Computed values

rev-vdW-DF2 gives a H adatom on bare InP(110) (remark: the same calculation in r2SCAN+rVV10 missed its lab check on barriers) a hopping diffusion barrier in the easiest direction of 1.285 eV and a hopping diffusion barrier in the second easiest direction of 1.315 eV.
r2SCAN+rVV10 predicts that an isolated W adatom on Ru(0001) with 25% Mg in the top layer (remark: not checked against measurements; the slab's magnetism may be an artefact; the added element's arrangement is assumed) has a hopping diffusion barrier in the easiest direction of 2.595 eV.
PBEsol predicts that a single Pd atom adsorbed on Ag(100) (remark: the same calculation in r2SCAN+rVV10 missed its lab check on barriers) has a hopping diffusion barrier in the easiest direction of 0.880 eV and a barrier for exchange with a surface atom of 0.660 eV.
PBEsol gives an isolated Ni adatom on Rh(111) under 3% biaxial tensile strain (remark: not checked against measurements) a hopping diffusion barrier in the easiest direction of 0.220 eV.
HSE06//r2SCAN+rVV10 predicts that a lone Na adatom on an octahedrally coordinated (1T) PtSe2 monolayer (remark: the same calculation in r2SCAN+rVV10 missed its lab check on barriers; the program warned about an electronic state; may depend on the cell and k-mesh) has a hopping diffusion barrier in the easiest direction of 0.098 eV.
r2SCAN+rVV10 predicts that a lone molybdenum atom on platinum (111) carrying 25% of a monolayer of chlorine (remark: not checked against measurements; it has partly or wholly broken a bond of the surface; the program warned about an electronic state; the slab's magnetism may be an artefact; the clean slab's structure differs between functionals; the added element's arrangement is assumed) has a hopping diffusion barrier in the easiest direction of 0.431 eV.
RPBE predicts that a single Mg adatom on Au(111) (remark: the same calculation in r2SCAN+rVV10 missed its lab check on barriers) has a hopping diffusion barrier in the easiest direction of 0.036 eV and a barrier for exchange with a surface atom of 0.304 eV.
RPBE gives an isolated Co adatom on Cu(111) with 25% Zr in the top layer (remark: not checked against measurements; the adatom is metastable, as it's lower once it enters or rearranges the surface; functionals disagree on its spin; the added element's arrangement is assumed) a hopping diffusion barrier in the easiest direction of 0.347 eV and a barrier for exchange with a surface atom of 0.486 eV.
r2SCAN+rVV10 predicts that an isolated Al adatom on Ta(110) under 3% biaxial tensile strain (remark: not checked against measurements) has a hopping diffusion barrier in the easiest direction of 0.521 eV.
HSE06//r2SCAN+rVV10 gives a single Fe atom adsorbed on the Cl-passivated Si(100)-2×1 surface with one Cl per dimer atom (remark: the same calculation in r2SCAN+rVV10 missed its lab check on barriers; the adatom is metastable, as it's lower once it enters or rearranges the surface; it may sink or react before it hops; it lies within the top layers, so is no ordinary adatom; may depend on the cell and k-mesh) a hopping diffusion barrier in the easiest direction of 0.170 eV and a hopping diffusion barrier in the second easiest direction of 0.170 eV.
r2SCAN+rVV10 gives Rh/m-HfO2(-111) (single adatom, clean surface) (remark: this method missed its lab check on barriers; the adatom is metastable, as it's lower once it enters or rearranges the surface; it may sink or react before it hops) a hopping diffusion barrier in the easiest direction of 0.667 eV and a hopping diffusion barrier in the second easiest direction of 0.846 eV.
PBEsol predicts that a single Sb adatom on monolayer WSe2 (remark: the same calculation in r2SCAN+rVV10 missed its lab check on barriers; a closer site of lower spin may have been missed) has a hopping diffusion barrier in the easiest direction of 0.038 eV.